{"formula": "LiYHfS4", "sg": "Imma", "xc": "DFT-r2SCAN", "average Li Bader charge [e]": 0.90, "average Y Bader charge [e]": 2.04, "average Hf Bader charge [e]": 2.29, "average S Bader charge [e]": -1.31}
{"formula": "MgIr4", "sg": "I4/m", "xc": "DFT-r2SCAN", "average Mg Bader charge [e]": 1.64, "average Ir Bader charge [e]": -0.41}